Relaxed structures from a DFT study of interstitial O near the interface of SiO2 on 4H-SiC(11-20)

They can include metastable forms and reference structures, such as a clean host or a free molecule. Learned potentials proposed many of the starting structures, and made any amorphous part.

A periodic cell (C80H4O58Si106, charge -2), relaxed in r2SCAN:
248
Lattice="10.6618 0 0 0 10.0772 0 0.455 0.5969 26.1351" pbc="T T T"
C 8.022 2.138 0.533
Si 2.679 0.212 0.613
C 2.73 2.133 0.559
Si 9.668 5.373 0.605
Si 6.244 7.689 0.642
Si 8.003 0.248 0.739
Si 0.908 2.676 0.714
Si 6.234 2.788 0.7
C 0.743 4.568 0.693
C 6.154 4.661 0.66
Si 4.418 5.264 0.7
C 4.435 7.15 0.656
C 9.92 7.234 0.72
C 6.295 9.585 0.656
C 0.96 9.546 0.751
Si 1.038 7.697 0.868
Si 8.911 2.769 2.103
Si 5.335 0.214 2.154
Si 10.674 0.209 2.209
C 5.363 2.102 2.234
C 10.679 2.096 2.232
Si 3.598 2.724 2.154
C 3.539 4.605 2.224
C 8.878 4.655 2.186
Si 1.754 5.201 2.22
Si 7.099 5.262 2.168
C 7.15 7.147 2.209
Si 3.602 7.763 2.227
Si 8.927 7.791 2.203
C 3.558 9.67 2.192
C 8.911 9.682 2.239
C 1.863 7.071 2.352
Si 2.694 0.211 3.731
Si 8.023 0.23 3.745
C 2.691 2.103 3.722
C 8.032 2.124 3.705
Si 6.248 2.73 3.743
C 6.232 4.618 3.742
Si 4.455 5.24 3.742
Si 9.778 5.247 3.727
Si 6.271 7.767 3.734
C 6.25 9.656 3.717
Si 0.908 2.719 3.757
C 0.889 4.598 3.775
C 4.499 7.141 3.758
C 9.806 7.146 3.759
Si 0.925 7.753 3.796
C 0.924 9.646 3.755
Si 5.368 0.204 5.263
Si 10.698 0.201 5.29
C 5.367 2.099 5.293
C 10.694 2.094 5.306
Si 3.587 2.72 5.265
Si 8.917 2.728 5.259
C 3.581 4.61 5.295
C 8.912 4.615 5.285
Si 1.804 5.237 5.294
Si 7.135 5.243 5.269
C 1.821 7.133 5.327
C 7.151 7.139 5.286
Si 3.599 7.76 5.283
Si 8.924 7.764 5.285
C 3.591 9.65 5.28
C 8.917 9.656 5.29
Si 2.71 0.199 6.819
Si 8.04 0.203 6.822
C 2.706 2.094 6.819
C 8.038 2.098 6.818
Si 0.928 2.717 6.837
Si 6.259 2.719 6.822
C 0.929 4.606 6.845
C 6.261 4.609 6.826
Si 4.484 5.237 6.823
Si 9.814 5.24 6.815
C 4.492 7.133 6.822
C 9.823 7.136 6.828
Si 0.938 7.757 6.847
Si 6.269 7.758 6.814
C 0.931 9.647 6.839
C 6.262 9.647 6.814
Si 5.381 0.196 8.354
Si 10.712 0.199 8.38
C 5.378 2.092 8.371
C 10.709 2.094 8.393
Si 3.599 2.713 8.355
Si 8.931 2.717 8.357
C 3.608 4.602 8.375
C 8.939 4.606 8.361
Si 1.831 5.234 8.379
Si 7.162 5.235 8.356
C 1.836 7.131 8.385
C 7.168 7.131 8.352
Si 3.613 7.752 8.356
Si 8.944 7.756 8.362
C 3.603 9.641 8.363
C 8.935 9.645 8.366
C 2.715 2.083 9.893
C 8.048 2.09 9.901
Si 0.941 2.714 9.939
Si 6.27 2.71 9.909
C 0.958 4.603 9.93
C 6.287 4.599 9.905
Si 4.51 5.227 9.912
Si 9.843 5.234 9.892
C 4.516 7.122 9.882
C 9.85 7.129 9.897
Si 0.96 7.754 9.925
Si 6.294 7.75 9.887
C 0.941 9.647 9.928
C 6.275 9.641 9.894
Si 2.72 10.266 9.905
Si 8.053 10.271 9.903
Si 3.599 2.7 11.426
Si 8.941 2.713 11.435
C 8.974 4.602 11.429
Si 7.193 5.227 11.434
C 7.217 7.123 11.409
Si 3.638 7.732 11.417
Si 8.99 7.756 11.439
C 3.613 9.625 11.443
C 8.946 9.642 11.441
Si 5.381 10.27 11.431
C 5.376 2.086 11.452
C 10.712 2.103 11.51
C 3.633 4.582 11.462
Si 1.866 5.231 11.474
C 1.862 7.127 11.462
Si 10.72 10.278 11.482
C 2.675 2.057 12.913
Si 9.901 5.257 12.946
C 4.588 7.051 12.884
Si 6.327 7.752 12.922
C 8.026 2.064 12.955
Si 6.275 2.703 12.998
C 6.322 4.586 12.991
Si 4.542 5.173 13.018
C 9.899 7.139 12.982
Si 1.021 7.763 13.037
C 0.939 9.64 13.026
C 6.261 9.64 12.95
Si 8.041 10.245 12.981
Si 2.703 10.252 12.984
Si 0.956 2.742 13.077
C 1.034 4.643 13.053
Si 3.521 2.605 14.438
Si 8.915 2.752 14.397
C 8.993 4.633 14.434
Si 3.804 7.697 14.387
C 5.308 2.038 14.505
Si 7.243 5.317 14.462
C 7.208 7.177 14.456
Si 8.965 7.72 14.51
C 3.67 9.539 14.453
C 8.947 9.575 14.478
Si 5.396 10.231 14.525
C 10.653 2.039 14.612
C 3.692 4.501 14.646
Si 1.951 5.342 14.629
C 2.03 7.221 14.573
Si 10.671 10.206 14.576
H 8.438 9.936 15.38
H 2.838 2.068 15.631
O 4.719 7.283 15.707
O 5.484 2.641 15.819
O 6.417 5.001 15.827
O 0.898 5.066 15.836
O 9.656 6.944 15.819
O 3.051 9.528 15.791
O 6.15 9.499 15.781
O 8.306 2.392 15.875
Si 9.951 5.335 15.893
Si 6.251 7.854 15.931
O 0.555 9.415 15.911
O 10.85 2.474 16.019
Si 5.017 4.216 16.04
Si 1.834 8.409 16.08
Si 9.483 2.856 16.926
O 9.463 4.481 17.174
O 6.928 7.524 17.334
O 2.004 7.643 17.485
O 4.612 4.333 17.579
O 9.27 2.156 18.292
Si 7.407 7.985 18.836
O 8.854 8.667 18.811
Si 5.007 3.757 19.054
Si 2.23 7.67 19.142
O 4.452 2.233 19.19
O 3.761 8.171 19.347
O 6.594 3.765 19.353
O 6.251 8.976 19.401
O 1.057 8.598 19.669
Si 9.583 1.774 19.837
O 7.401 6.694 19.81
O 10.222 10.434 19.762
O 2.234 6.27 19.959
Si 10.088 8.745 19.999
O 4.292 4.726 20.098
O 9.952 6.981 20.273
Si 4.942 8.725 20.314
O 2.187 1.612 20.406
O 10.62 2.87 20.435
Si 3.789 1.522 20.494
O 8.187 2.086 20.627
Si 7.44 3.524 20.739
Si 8.617 6.314 20.846
O 4.379 10.153 20.786
O 8.518 4.703 20.964
Si 3.069 5.309 20.97
Si 1.323 2.7 21.248
O 2.013 4.157 21.372
O 5.347 7.796 21.583
O 9.611 9.09 21.556
O 4.084 2.411 21.799
O 6.409 3.509 21.984
O 3.768 5.933 22.314
O 8.361 6.947 22.353
O 1.055 2.158 22.776
Si 5.338 2.597 22.768
Si 8.899 8.416 22.796
Si 4.954 6.925 22.922
O 5.939 1.144 23.069
O 7.694 9.37 23.31
O 6.11 6.243 23.833
O 4.226 8.021 23.887
Si 7.161 0.643 23.995
O 8.226 1.875 23.995
O 10.035 3.745 24.01
O 10.011 8.288 23.988
Si 0.828 3.055 24.096
O 4.7 3.236 24.097
O 2.176 3.963 24.271
O 7.511 4.34 24.405
Si 8.653 3.255 24.75
Si 3.571 3.756 25.101
Si 7.339 5.882 25.087
Si 3.841 8.415 25.377
Si 10.167 8.987 25.409
O 6.363 10.559 25.437
O 9.072 5.732 25.538
O 7.407 7.572 25.503
O 0.838 9.97 25.533
O 3.747 10.055 25.481
O 0.702 2.426 25.601
O 4.016 5.241 25.585
O 9.018 10.109 25.58
O 2.359 7.789 25.705
H 5.914 2.8 25.761
H 1.75 5.549 25.968

A periodic cell (C80H4O58Si106, charge -2), relaxed in r2SCAN:
248
Lattice="10.6618 0 0 0 10.0772 0 0.455 0.5969 26.1351" pbc="T T T"
C 8.104 2.121 0.528
Si 2.801 0.167 0.613
C 2.825 2.089 0.58
C 6.416 9.532 0.631
Si 8.118 0.223 0.721
Si 1.018 2.64 0.743
Si 4.573 5.202 0.707
C 4.546 7.091 0.654
C 10.046 7.232 0.747
Si 6.338 7.638 0.663
Si 6.334 2.74 0.755
C 0.929 4.54 0.771
C 6.34 4.613 0.798
Si 9.917 5.365 0.771
C 1.081 9.524 0.756
Si 1.167 7.681 0.886
Si 9.019 2.739 2.126
Si 0.122 0.183 2.218
Si 5.449 0.162 2.163
Si 3.696 2.679 2.173
C 3.685 4.564 2.235
C 7.267 7.12 2.227
Si 3.717 7.723 2.24
Si 9.045 7.782 2.23
C 3.673 9.629 2.196
C 9.013 9.668 2.241
C 0.12 2.067 2.251
C 5.462 2.052 2.254
C 9.025 4.631 2.262
Si 1.91 5.173 2.276
Si 7.246 5.236 2.291
C 1.98 7.044 2.373
Si 2.8 0.178 3.743
C 2.794 2.07 3.737
C 8.133 2.099 3.72
C 6.355 9.627 3.731
Si 8.127 0.205 3.761
Si 1.011 2.69 3.783
Si 6.35 2.693 3.776
C 1.016 4.572 3.813
C 6.349 4.583 3.806
Si 4.576 5.21 3.774
Si 9.908 5.223 3.797
C 4.609 7.11 3.773
C 9.914 7.125 3.785
Si 1.035 7.729 3.82
Si 6.378 7.742 3.763
C 1.027 9.62 3.763
Si 0.134 0.177 5.307
Si 5.464 0.177 5.285
C 0.129 2.069 5.321
C 5.463 2.071 5.313
Si 3.683 2.693 5.288
Si 9.016 2.703 5.289
C 3.688 4.584 5.315
C 9.019 4.59 5.327
Si 1.912 5.212 5.334
Si 7.242 5.218 5.329
C 1.921 7.109 5.348
C 7.253 7.114 5.31
Si 3.7 7.733 5.306
Si 9.024 7.743 5.316
C 3.688 9.623 5.292
C 9.014 9.635 5.303
Si 2.799 0.176 6.838
Si 8.129 0.182 6.844
C 2.796 2.072 6.832
C 8.127 2.076 6.836
C 4.585 7.11 6.842
Si 6.36 7.737 6.844
C 6.351 9.626 6.832
Si 1.017 2.695 6.862
Si 6.348 2.696 6.854
C 1.024 4.584 6.87
C 6.354 4.585 6.863
Si 4.578 5.215 6.854
Si 9.91 5.218 6.861
C 9.915 7.115 6.853
Si 1.03 7.736 6.871
C 1.021 9.625 6.85
C 5.459 2.072 8.392
C 10.789 2.074 8.405
Si 3.681 2.693 8.379
Si 9.013 2.699 8.388
C 3.691 4.583 8.391
C 9.023 4.587 8.391
Si 1.915 5.215 8.408
Si 7.246 5.217 8.398
C 1.92 7.112 8.401
C 7.251 7.112 8.378
Si 3.696 7.732 8.382
Si 9.026 7.738 8.391
C 3.685 9.622 8.378
C 9.014 9.627 8.382
Si 5.462 10.254 8.381
Si 10.792 10.257 8.395
C 2.789 2.066 9.906
C 8.121 2.074 9.924
Si 6.344 2.695 9.943
C 1.031 4.585 9.945
C 6.361 4.584 9.932
Si 4.585 5.212 9.935
Si 9.917 5.217 9.93
C 4.592 7.106 9.904
C 9.924 7.113 9.92
Si 1.034 7.737 9.942
Si 6.368 7.735 9.92
C 1.013 9.629 9.934
C 6.346 9.626 9.917
Si 2.792 10.25 9.926
Si 8.124 10.255 9.926
Si 1.014 2.697 9.959
Si 3.669 2.688 11.446
C 7.28 7.113 11.438
Si 3.707 7.719 11.445
C 5.445 2.074 11.482
C 10.775 2.087 11.515
Si 9.004 2.699 11.471
C 3.698 4.57 11.467
C 9.037 4.588 11.458
Si 1.931 5.218 11.491
Si 7.258 5.216 11.471
C 1.931 7.112 11.465
Si 9.053 7.742 11.468
C 3.678 9.611 11.46
C 9.007 9.63 11.457
Si 5.444 10.258 11.464
Si 10.783 10.264 11.486
C 2.736 2.042 12.919
C 4.649 7.045 12.91
C 8.086 2.055 12.993
Si 6.334 2.698 13.047
C 6.381 4.579 13.016
Si 4.6 5.168 13.024
Si 9.953 5.241 12.986
C 9.958 7.123 12.999
Si 1.078 7.747 13.034
Si 6.388 7.743 12.967
C 0.998 9.625 13.013
C 6.304 9.636 12.985
Si 2.763 10.237 13.007
Si 8.083 10.234 13.002
Si 1.018 2.732 13.08
C 1.085 4.629 13.055
Si 3.869 7.685 14.433
Si 3.571 2.602 14.451
Si 8.974 2.742 14.452
C 9.041 4.618 14.482
Si 7.295 5.315 14.503
C 2.081 7.209 14.549
C 7.263 7.167 14.49
Si 9.019 7.702 14.542
C 3.714 9.527 14.493
C 8.989 9.561 14.473
Si 10.698 10.218 14.53
C 5.355 2.042 14.563
C 10.717 2.038 14.597
C 3.729 4.502 14.604
Si 1.994 5.333 14.624
Si 5.446 10.222 14.592
H 8.498 9.929 15.383
H 2.86 2.076 15.631
O 4.789 7.27 15.741
O 0.96 5.03 15.835
O 6.448 4.975 15.846
O 9.743 6.919 15.819
O 3.062 9.472 15.819
O 6.211 9.483 15.822
O 8.427 2.337 15.948
O 5.449 2.677 15.885
O 0.572 9.466 15.864
O 0.312 2.417 16.005
Si 4.999 4.279 16.019
Si 10.014 5.311 15.951
Si 6.335 7.836 16.032
Si 1.783 8.394 16.017
Si 9.646 2.774 16.975
O 9.582 4.399 17.219
O 7.14 7.474 17.341
O 1.658 7.573 17.37
O 4.394 4.603 17.453
O 9.617 2.005 18.337
O 5.7 8.57 18.88
Si 4.594 4.283 19.03
O 9.059 7.655 18.952
Si 1.575 7.806 19.005
Si 7.391 8.077 18.964
O 3.977 2.843 19.316
O 3.11 8.138 19.345
O 0.517 8.934 19.331
O 6.164 4.264 19.381
O 7.956 9.58 19.433
O 4.053 10.441 19.651
O 1.361 6.407 19.839
Si 4.46 8.885 19.791
Si 9.343 1.936 19.95
O 3.799 5.376 19.885
Si 9.546 9.022 19.851
Si 3.398 1.667 20.239
O 1.794 1.833 20.237
O 7.823 2.409 20.242
O 7.027 7.121 20.316
O 9.851 0.55 20.478
O 10.237 3.105 20.674
Si 6.944 3.666 20.678
Si 2.466 5.671 20.763
Si 1.052 2.868 21.235
O 1.835 4.289 21.32
O 7.761 4.847 21.393
O 9.642 8.379 21.405
O 4.657 8.531 21.382
Si 7.155 6.326 21.667
O 3.728 1.779 21.826
O 5.843 3.225 21.772
O 3.01 6.537 22.039
O 5.652 6.242 22.339
Si 4.419 7.29 22.37
Si 5.015 2.201 22.663
O 1.045 2.271 22.774
Si 8.962 8.308 22.808
O 8.087 6.939 22.872
O 5.88 0.905 23.028
O 7.96 9.515 23.233
Si 7.179 0.636 23.93
O 8.077 1.997 23.95
O 4.368 7.891 23.895
O 4.551 2.903 24.048
O 10.047 3.756 24.046
O 10.122 8.258 23.984
Si 0.869 3.114 24.122
O 2.22 4.026 24.343
O 7.591 4.537 24.447
Si 8.649 3.286 24.727
Si 3.641 3.674 25.1
Si 3.952 8.35 25.353
Si 10.301 8.977 25.389
O 6.465 10.499 25.417
O 4.308 5.103 25.538
Si 7.773 5.81 25.463
O 7.454 7.434 25.489
O 0.979 9.945 25.529
O 3.863 9.99 25.485
O 0.771 2.448 25.617
O 9.169 10.125 25.558
H 6.011 2.888 25.74
O 9.38 5.662 25.669
O 2.471 7.739 25.72
H 1.908 5.533 26.034

A periodic cell (C80H4O58Si106), relaxed in r2SCAN:
248
Lattice="10.6618 0 0 0 10.0772 0 0.455 0.5969 26.1351" pbc="T T T"
C 8.107 2.111 0.527
Si 2.809 0.169 0.643
C 2.823 2.087 0.601
C 6.421 9.519 0.634
Si 8.12 0.213 0.728
Si 4.576 5.192 0.718
C 4.551 7.084 0.669
Si 6.344 7.627 0.685
Si 1.021 2.644 0.781
Si 6.334 2.727 0.771
C 0.939 4.539 0.783
C 6.345 4.6 0.809
Si 9.928 5.361 0.786
C 10.056 7.231 0.761
C 1.095 9.527 0.788
Si 1.178 7.681 0.915
Si 9.022 2.736 2.14
Si 0.128 0.182 2.242
Si 5.45 0.157 2.171
Si 3.7 2.677 2.193
C 3.69 4.559 2.241
C 7.273 7.111 2.235
Si 9.048 7.777 2.247
C 3.68 9.623 2.208
C 9.018 9.664 2.239
C 5.463 2.044 2.261
C 0.119 2.065 2.271
C 9.03 4.627 2.267
Si 1.917 5.169 2.293
Si 7.251 5.228 2.307
Si 3.722 7.719 2.26
C 1.988 7.038 2.388
C 2.794 2.066 3.744
C 8.133 2.094 3.722
C 6.359 9.621 3.729
Si 2.802 0.174 3.756
Si 8.128 0.202 3.764
Si 1.013 2.688 3.801
Si 6.351 2.688 3.784
C 1.019 4.568 3.821
C 6.351 4.577 3.812
Si 4.58 5.206 3.784
Si 9.912 5.218 3.807
C 4.615 7.105 3.782
C 9.918 7.12 3.791
Si 1.037 7.726 3.834
Si 6.381 7.738 3.771
C 1.029 9.616 3.776
Si 0.132 0.174 5.315
Si 5.463 0.173 5.285
C 0.127 2.065 5.329
C 5.462 2.065 5.314
Si 3.684 2.689 5.294
Si 9.016 2.699 5.293
C 3.688 4.579 5.317
C 9.019 4.585 5.33
Si 1.914 5.209 5.341
Si 7.243 5.213 5.334
C 7.255 7.109 5.311
Si 3.7 7.729 5.311
Si 9.024 7.739 5.32
C 3.689 9.618 5.296
C 9.014 9.63 5.303
C 1.923 7.104 5.354
Si 2.796 0.173 6.837
Si 8.125 0.178 6.84
C 2.792 2.067 6.833
C 8.123 2.072 6.836
C 4.585 7.105 6.842
Si 6.358 7.733 6.839
C 6.35 9.621 6.828
Si 1.015 2.692 6.865
Si 6.347 2.692 6.852
C 1.022 4.58 6.872
C 6.352 4.58 6.862
Si 4.578 5.211 6.854
Si 9.91 5.215 6.861
C 9.915 7.111 6.854
Si 1.028 7.733 6.872
C 1.019 9.621 6.854
C 5.454 2.068 8.387
C 10.784 2.07 8.406
Si 3.677 2.69 8.374
Si 9.009 2.695 8.383
C 3.687 4.578 8.389
C 9.019 4.583 8.39
Si 1.913 5.212 8.405
Si 7.244 5.213 8.39
C 1.917 7.107 8.4
C 7.249 7.107 8.369
Si 3.692 7.73 8.373
Si 9.023 7.734 8.384
C 3.681 9.618 8.374
C 9.011 9.623 8.378
Si 5.456 10.251 8.369
Si 10.787 10.254 8.392
C 2.781 2.063 9.901
C 8.114 2.069 9.921
Si 6.339 2.692 9.93
C 1.025 4.581 9.944
C 6.355 4.579 9.926
Si 4.58 5.208 9.924
Si 9.913 5.213 9.921
C 4.587 7.102 9.893
C 9.92 7.108 9.915
Si 1.028 7.734 9.931
Si 6.362 7.732 9.895
C 1.007 9.626 9.932
C 6.341 9.622 9.904
Si 2.784 10.248 9.913
Si 8.117 10.251 9.914
Si 1.008 2.694 9.952
Si 3.66 2.685 11.432
C 7.277 7.107 11.41
Si 3.696 7.718 11.418
Si 9.046 7.738 11.45
C 3.67 9.609 11.448
C 9 9.625 11.449
Si 5.435 10.258 11.437
C 5.436 2.071 11.469
C 10.766 2.084 11.514
Si 8.997 2.695 11.461
C 3.69 4.566 11.461
C 9.03 4.583 11.452
Si 1.924 5.213 11.479
Si 7.252 5.211 11.452
C 1.924 7.108 11.458
Si 10.774 10.261 11.475
C 2.726 2.042 12.913
C 4.641 7.041 12.884
Si 6.376 7.743 12.905
C 8.077 2.05 12.991
Si 6.324 2.694 13.023
C 6.371 4.574 13.005
Si 4.591 5.164 13.005
Si 9.946 5.232 12.969
C 9.952 7.115 12.992
Si 1.067 7.746 13.01
C 0.988 9.623 13.011
C 6.297 9.634 12.96
Si 2.75 10.24 12.982
Si 8.077 10.23 12.982
Si 1.009 2.728 13.07
C 1.077 4.624 13.053
Si 3.558 2.605 14.437
Si 8.963 2.73 14.445
C 7.262 7.16 14.423
Si 3.845 7.689 14.378
C 5.344 2.052 14.541
C 9.028 4.609 14.474
Si 7.28 5.304 14.476
C 2.067 7.208 14.533
Si 9.018 7.7 14.511
C 3.703 9.529 14.464
C 8.98 9.556 14.465
Si 5.426 10.241 14.535
Si 10.691 10.213 14.521
C 10.709 2.033 14.6
C 3.721 4.506 14.603
Si 1.984 5.329 14.607
H 8.486 9.928 15.37
H 2.868 2.084 15.633
O 4.766 7.28 15.703
O 0.949 5.05 15.831
O 6.434 5.019 15.844
O 9.692 6.916 15.836
Si 6.303 7.854 15.847
O 3.056 9.483 15.798
O 6.191 9.498 15.778
O 5.483 2.688 15.86
Si 10.001 5.304 15.917
O 0.554 9.453 15.873
O 8.426 2.338 15.962
O 0.313 2.418 16.016
Si 5 4.277 15.998
Si 1.787 8.403 15.97
Si 9.65 2.791 16.959
O 9.584 4.414 17.222
O 7.099 7.544 17.199
O 1.689 7.594 17.357
O 4.418 4.564 17.465
O 9.607 2.035 18.353
Si 7.255 8.023 18.724
Si 4.625 4.174 19.014
Si 1.805 7.71 18.965
O 8.693 8.715 18.992
O 5.959 8.908 19.098
O 3.368 8.03 19.205
O 3.903 2.779 19.31
O 6.192 4.051 19.357
O 0.683 8.776 19.446
O 7.161 6.579 19.51
O 3.981 10.379 19.746
O 1.549 6.346 19.814
Si 9.358 2.009 19.948
Si 4.545 8.898 19.874
O 3.948 5.285 19.961
Si 9.875 9.07 20.061
Si 3.361 1.643 20.298
O 1.75 1.752 20.309
O 7.834 2.325 20.335
O 9.741 0.543 20.454
O 10.262 3.102 20.716
Si 6.917 3.582 20.721
Si 2.597 5.582 20.798
O 7.34 7.277 20.802
Si 1.073 2.839 21.306
O 1.892 4.234 21.323
O 7.756 4.769 21.43
O 4.749 8.403 21.396
O 9.744 8.293 21.467
O 5.81 3.2 21.81
O 3.721 1.755 21.868
Si 7.243 6.166 22.014
O 3.088 6.467 22.073
O 5.712 6.181 22.538
Si 4.465 7.234 22.473
Si 5.013 2.155 22.724
O 1.037 2.243 22.821
Si 9.042 8.27 22.913
O 5.921 0.863 23.004
O 8.269 6.835 23.069
O 7.992 9.47 23.181
Si 7.215 0.6 23.94
O 8.091 1.978 23.935
O 4.371 7.922 23.923
O 10.044 3.74 24.041
O 10.233 8.306 24.004
O 4.554 2.854 24.093
Si 0.867 3.11 24.171
O 2.235 4.002 24.339
O 7.602 4.533 24.447
Si 8.651 3.266 24.75
Si 3.643 3.657 25.138
Si 3.957 8.366 25.402
Si 10.331 8.999 25.444
O 6.481 10.448 25.397
O 4.32 5.092 25.534
Si 7.788 5.796 25.5
O 7.458 7.422 25.503
O 3.872 10.004 25.501
O 9.154 10.111 25.542
O 0.982 9.983 25.565
O 0.76 2.458 25.654
H 6.023 2.873 25.747
O 9.397 5.651 25.676
O 2.47 7.756 25.728
H 1.922 5.529 26.046

A periodic cell (C80H4O58Si106), relaxed in r2SCAN:
248
Lattice="10.6618 0 0 0 10.0772 0 0.455 0.5969 26.1351" pbc="T T T"
C 8.12 2.136 0.535
Si 2.823 0.166 0.624
C 2.843 2.088 0.587
C 6.431 9.535 0.613
Si 8.126 0.237 0.737
Si 4.585 5.201 0.721
C 4.563 7.09 0.653
Si 6.354 7.638 0.661
Si 1.037 2.644 0.773
Si 6.345 2.74 0.773
C 0.946 4.541 0.785
C 6.349 4.61 0.822
Si 9.936 5.366 0.809
C 10.077 7.232 0.815
C 1.109 9.525 0.78
Si 1.202 7.68 0.913
Si 9.032 2.743 2.148
Si 0.138 0.184 2.238
Si 5.457 0.162 2.161
Si 3.709 2.678 2.187
C 3.696 4.561 2.24
C 7.28 7.12 2.225
C 3.688 9.625 2.198
C 9.024 9.672 2.246
C 5.473 2.049 2.258
C 0.131 2.067 2.265
C 9.037 4.63 2.283
Si 1.925 5.17 2.295
Si 7.26 5.235 2.315
Si 3.735 7.722 2.252
Si 9.056 7.783 2.272
C 2.004 7.038 2.389
Si 2.808 0.174 3.749
C 2.801 2.067 3.739
C 8.14 2.097 3.726
C 6.364 9.625 3.725
Si 8.133 0.206 3.77
Si 1.02 2.688 3.797
Si 6.358 2.691 3.785
C 1.024 4.569 3.822
C 6.356 4.58 3.816
Si 4.585 5.207 3.784
Si 9.918 5.221 3.819
C 4.622 7.106 3.777
C 9.923 7.122 3.81
Si 1.045 7.726 3.834
Si 6.387 7.741 3.768
C 1.035 9.616 3.773
Si 0.136 0.174 5.313
Si 5.467 0.173 5.284
C 0.131 2.064 5.326
C 5.466 2.065 5.314
Si 3.688 2.689 5.292
Si 9.019 2.699 5.297
C 3.691 4.578 5.317
C 9.021 4.585 5.338
Si 1.918 5.208 5.343
Si 7.246 5.214 5.339
C 7.258 7.11 5.313
Si 3.704 7.729 5.309
Si 9.027 7.74 5.332
C 3.692 9.618 5.292
C 9.016 9.631 5.308
C 1.928 7.103 5.355
Si 2.797 0.17 6.834
Si 8.126 0.177 6.844
C 2.794 2.065 6.83
C 8.124 2.07 6.839
C 4.586 7.103 6.84
Si 6.359 7.731 6.843
C 6.35 9.619 6.83
Si 1.016 2.689 6.863
Si 6.348 2.69 6.855
C 1.022 4.577 6.872
C 6.352 4.579 6.866
Si 4.579 5.209 6.854
Si 9.91 5.213 6.868
C 9.915 7.109 6.864
Si 1.029 7.73 6.872
C 1.02 9.619 6.852
C 5.453 2.064 8.39
C 10.782 2.066 8.403
Si 3.676 2.686 8.373
Si 9.008 2.691 8.387
C 3.685 4.574 8.387
C 9.016 4.579 8.394
Si 1.911 5.207 8.405
Si 7.242 5.209 8.397
C 1.916 7.103 8.399
C 7.246 7.104 8.379
Si 3.69 7.725 8.371
Si 9.02 7.731 8.392
C 3.68 9.613 8.373
C 9.009 9.619 8.383
Si 5.455 10.246 8.374
Si 10.785 10.25 8.39
C 2.778 2.056 9.899
C 8.11 2.064 9.924
Si 1.004 2.688 9.949
Si 6.335 2.685 9.937
C 1.02 4.574 9.941
C 6.351 4.574 9.932
Si 4.576 5.202 9.923
Si 9.908 5.207 9.925
C 4.583 7.095 9.892
C 9.913 7.103 9.923
Si 1.022 7.728 9.928
Si 6.356 7.726 9.909
C 1.003 9.62 9.93
C 6.337 9.616 9.914
Si 2.781 10.241 9.911
Si 8.113 10.246 9.918
Si 3.656 2.676 11.431
C 7.267 7.1 11.434
Si 3.689 7.709 11.414
C 3.664 9.599 11.447
Si 5.429 10.248 11.45
C 5.432 2.062 11.478
C 10.76 2.076 11.509
Si 8.99 2.688 11.464
C 3.683 4.557 11.456
C 9.022 4.575 11.456
Si 1.916 5.205 11.475
Si 7.245 5.203 11.462
C 1.914 7.1 11.452
Si 9.036 7.732 11.459
C 8.993 9.618 11.454
Si 10.767 10.255 11.472
C 2.719 2.03 12.908
C 4.634 7.028 12.877
Si 6.367 7.732 12.94
C 8.071 2.042 12.998
Si 6.316 2.681 13.038
C 1.063 4.614 13.045
C 6.363 4.563 13.014
Si 4.582 5.152 12.999
Si 9.933 5.225 12.972
C 9.931 7.108 13.004
Si 1.048 7.738 12.997
C 0.979 9.614 13.006
C 6.29 9.623 12.98
Si 2.745 10.229 12.978
Si 8.068 10.222 12.988
Si 1.003 2.718 13.061
Si 3.549 2.586 14.435
Si 8.96 2.723 14.449
Si 3.821 7.672 14.357
C 9.018 4.603 14.481
Si 7.266 5.288 14.492
C 7.236 7.147 14.487
C 2.049 7.195 14.499
Si 8.994 7.697 14.531
C 3.698 9.514 14.459
C 8.966 9.552 14.471
Si 10.679 10.206 14.515
C 5.337 2.03 14.564
C 10.706 2.027 14.59
C 3.705 4.489 14.583
Si 1.972 5.317 14.59
Si 5.425 10.211 14.569
H 8.474 9.928 15.376
H 2.849 2.071 15.626
O 4.7 7.23 15.689
O 0.94 5.052 15.819
O 6.16 9.437 15.823
O 3.035 9.466 15.784
O 5.442 2.681 15.881
O 6.411 4.991 15.852
Si 9.995 5.308 15.917
O 9.669 6.917 15.86
Si 6.228 7.786 15.93
Si 1.77 8.382 15.929
O 0.54 9.438 15.863
O 8.44 2.332 15.975
O 0.328 2.421 15.998
Si 4.961 4.276 15.988
Si 9.677 2.799 16.95
O 9.589 4.418 17.224
O 1.68 7.527 17.285
O 4.319 4.609 17.419
O 6.77 7.401 17.4
O 9.693 2.059 18.353
O 8.499 8.931 18.582
Si 7.058 8.177 18.794
Si 1.723 7.828 18.869
Si 4.504 4.269 18.98
O 3.309 8.031 19.144
O 0.626 9.031 19.076
O 5.789 9.161 19.057
O 4.106 2.741 19.247
O 6.053 4.421 19.389
Si 9.756 9.194 19.589
O 3.555 10.409 19.655
O 1.347 6.59 19.844
Si 4.362 9.049 19.813
Si 9.245 2.047 19.906
O 3.57 5.21 19.873
O 7.713 2.498 20.088
O 7.099 7.198 20.07
Si 3.313 1.777 20.244
O 1.746 2.145 20.242
O 9.515 0.52 20.346
Si 6.873 3.769 20.626
O 9.502 7.961 20.64
O 10.092 3.062 20.819
Si 2.363 5.745 20.797
O 7.77 4.961 21.229
Si 0.949 3.019 21.337
O 1.538 4.519 21.445
O 4.591 8.656 21.364
Si 7.189 6.443 21.5
O 3.784 1.825 21.784
O 5.876 3.311 21.796
O 10.271 8.391 21.813
O 3.029 6.617 21.994
O 5.684 6.401 22.127
Si 4.415 7.384 22.352
Si 5.063 2.236 22.665
O 8.131 7.076 22.652
O 1.056 2.312 22.801
O 5.975 0.946 22.961
Si 9.071 8.339 22.953
O 8.102 9.61 23.152
Si 7.251 0.68 23.921
O 8.128 2.047 23.941
O 4.401 7.907 23.884
O 4.57 2.889 24.049
O 10.08 3.801 24.065
Si 0.893 3.148 24.174
O 10.089 8.153 24.183
O 2.261 4.03 24.348
O 7.625 4.58 24.439
Si 8.682 3.327 24.759
Si 3.672 3.667 25.126
Si 3.972 8.356 25.368
O 6.509 10.481 25.369
O 4.346 5.099 25.532
Si 7.784 5.806 25.518
O 7.455 7.428 25.461
Si 10.312 8.986 25.519
O 3.886 9.997 25.482
O 0.786 2.456 25.64
O 0.985 9.952 25.559
O 9.178 10.141 25.564
H 6.039 2.894 25.741
O 9.392 5.671 25.707
O 2.487 7.75 25.72
H 1.923 5.536 26.048
